First-principles data

Calculations on Bi2Mo3O12 [C2/c] with DFT (r2SCAN) yield an average Bader charge of Bi of 2.15 e, an average Bader charge of Mo of 2.76 e and an average Bader charge of O of -1.05 e. Calculations on the Mg-Ag-Al compound Mg2Ag5Al [Pbam] with DFT (r2SCAN) yield an average Bader charge of Mg of 1.58 e, an average Bader charge of Ag of -0.83 e and an average Bader charge of Al of 0.98 e. Calculations on Hg3Te2IBr [C2/m] with r2SCAN+rVV10 yield an average Bader charge of Hg of 0.31 e, an average Bader charge of Te of 0.09 e, an average Bader charge of I of -0.52 e and an average Bader charge of Br of -0.59 e. Calculations on the iron thorium sulfide FeTh2S5 [C2/c] with DFT (r2SCAN) yield an average Bader charge of Fe of 1.11 e, an average Bader charge of Th of 2.40 e and an average Bader charge of S of -1.18 e. Calculations on the Ti-Fe-Pt compound Ti2Fe3Pt4 [C2/m] with DFT (r2SCAN) yield an average Bader charge of Ti of 1.53 e, an average Bader charge of Fe of 0.42 e and an average Bader charge of Pt of -1.08 e. Calculations on TiNbWZn [P4mm] with DFT (r2SCAN) yield an average Bader charge of Ti of 1.21 e, an average Bader charge of Nb of 0.64 e, an average Bader charge of W of -1.04 e and an average Bader charge of Zn of -0.81 e. Calculations on the potassium lithium rhodium oxide K3LiRhO4 [C2/c] with DFT (r2SCAN) yield an average Bader charge of K of 0.83 e, an average Bader charge of Li of 0.88 e, an average Bader charge of Rh of 1.26 e and an average Bader charge of O of -1.16 e. With DFT (r2SCAN), we obtain for CaLaON [Pbcm] an average Bader charge of Ca of 1.51 e, an average Bader charge of La of 1.83 e, an average Bader charge of O of -1.50 e and an average Bader charge of N of -1.84 e. Calculations on CO2 (carbon dioxide) [P42/mnm] with r2SCAN+rVV10 yield an average Bader charge of C of 2.39 e and an average Bader charge of O of -1.19 e. Calculations on Rb3AcSb2Se6 [C2/m] with r2SCAN+rVV10 yield an average Bader charge of Rb of 0.78 e, an average Bader charge of Ac of 1.99 e, an average Bader charge of Sb of 1.07 e and an average Bader charge of Se of -1.08 e. Calculations on the Cu-Au-Al compound Cu6AuAl [P-6m2] with DFT (r2SCAN) yield an average Bader charge of Cu of -0.13 e, an average Bader charge of Au of -0.58 e and an average Bader charge of Al of 1.35 e. With r2SCAN+rVV10, we obtain for KAgReCl6 [P-31c] an average Bader charge of K of 0.87 e, an average Bader charge of Ag of 0.63 e, an average Bader charge of Re of 1.85 e and an average Bader charge of Cl of -0.56 e. Calculations on Ba3Rh2Al3 [Pnma] with DFT (r2SCAN) yield an average Bader charge of Ba of 1.01 e, an average Bader charge of Rh of -2.45 e and an average Bader charge of Al of 0.62 e. With DFT (r2SCAN), we obtain for the lanthanum zirconium germanide LaZrGe [I4/mmm] an average Bader charge of La of 1.20 e, an average Bader charge of Zr of 0.75 e and an average Bader charge of Ge of -1.94 e. With r2SCAN+U+rVV10, we obtain for the rubidium strontium iron bromide RbSrFe2Br8 [P1] an average Bader charge of Rb of 0.87 e, an average Bader charge of Sr of 1.61 e, an average Bader charge of Fe of 1.31 e and an average Bader charge of Br of -0.64 e. With DFT (r2SCAN), we obtain for Gd10S19 [P42/n] an average Bader charge of Gd of 1.93 e and an average Bader charge of S of -1.01 e. With r2SCAN+rVV10, we obtain for CsSnS3 [P-1] an average Bader charge of Cs of 0.83 e, an average Bader charge of Sn of 1.63 e and an average Bader charge of S of -0.82 e. Calculations on Y6SiS5 [C2/m] with DFT (r2SCAN) yield an average Bader charge of Y of 1.75 e, an average Bader charge of Si of -2.26 e and an average Bader charge of S of -1.64 e. Calculations on the Ag-Zn-Ga compound Ag4ZnGa7 [P-3m1] with DFT (r2SCAN) yield an average Bader charge of Ag of -0.17 e, an average Bader charge of Zn of 0.06 e and an average Bader charge of Ga of 0.09 e. Calculations on C16H12ClFO3S [P-1] with r2SCAN+rVV10 yield an average Bader charge of C of 0.08 e, an average Bader charge of H of 0.08 e, an average Bader charge of O of -1.30 e, an average Bader charge of S of 2.70 e, an average Bader charge of Cl of -0.26 e and an average Bader charge of F of -0.69 e. With DFT (r2SCAN), we obtain for Cm2GeMoO8 [I-4] an average QTAIM charge on Cm of 2.23 e, an average Bader charge of Ge of 2.44 e, an average Bader charge of Mo of 2.79 e and an average Bader charge of O of -1.21 e. Calculations on the hafnium nickel germanide HfNiGe2 [P4/nmm] with DFT (r2SCAN) yield an average Bader charge of Hf of 1.62 e, an average Bader charge of Ni of -0.35 e and an average Bader charge of Ge of -0.63 e. With r2SCAN+rVV10, we obtain for C16H28MnN10O10 [P-1] an average Bader charge of Mn of 1.58 e, an average Bader charge of C of 0.65 e, an average Bader charge of O of -1.29 e, an average Bader charge of N of -0.86 e and an average Bader charge of H of 0.34 e. Calculations on Ca2Y2Pt3 [R-3m] with DFT (r2SCAN) yield an average Bader charge of Ca of 1.31 e, an average Bader charge of Y of 1.69 e and an average Bader charge of Pt of -2.00 e.